Crystal, Functional, Volume [Å³/atom]
TiNiSi-type LaPdSn, r²SCAN, 24.6